DFT results

Q: What does r2SCAN meta-GGA give for a silicon–vacancy defect pair (Si(In)–V(O)) in bixbyite In2O3 (ground-state structure at each charge state q) (remark: not checked against measurements)?
A: The lowest principal elastic dipole moment at charge +3 and EF = Ev (positive sign: defect expands the lattice) is -10.9 eV, the elastic dipole P_mid (intermediate eigenvalue, positive for outward expansion of the crystal), charge +3, EF = VBM is -2.2 eV and the largest principal value of the elastic dipole tensor in charge state +3 with the Fermi level at the VBM (positive for lattice expansion) is 2.7 eV.